DFT results

According to DFT-r2SCAN, Ag2AlBS4 (I-4) has a size of the B NMR quadrupolar coupling CQ of 0.011 MHz, a B NQR frequency ν_NQR (highest line) of 0.005 MHz, an electric field gradient (EFG) Vzz at sulfur nuclei of 9.63 ×10²¹ V/m², an asymmetry parameter of the electric field gradient at S of 0.64, a size of the S NMR quadrupolar coupling CQ of 16.2 MHz and a S NQR frequency ν_NQR (highest line) of 8.62 MHz.

At the DFT-r2SCAN level, Ag2ZnGaS4 (I-4) shows a 4p-projected electron count per Ga site in the occupied bands of 1.7, a 3p-projected electron count per S site in the occupied bands of 4.9 and a DOS-weighted average of E − EF over occupied S 3p states of -2.79 eV.

At the DFT-r2SCAN level, Ti5NbSn3 (P63/mcm) shows a mean Bader charge on titanium atoms of 0.84 e, a mean Bader charge on niobium atoms of 0.19 e and a mean Bader charge on tin atoms of -1.47 e.

According to DFT-r2SCAN, Ti2Cr3Fe (R-3m) has an electric field gradient (EFG) Vzz at titanium nuclei of -0.82 ×10²¹ V/m², an asymmetry parameter of the electric field gradient at Ti of 0.38, a size of the Ti NMR quadrupolar coupling CQ of 4.87 MHz, a Ti NQR frequency ν_NQR (highest line) of 1.03 MHz, an electric field gradient (EFG) Vzz at chromium nuclei of -2.49 ×10²¹ V/m² and an asymmetry parameter of the electric field gradient at Cr of 0.14.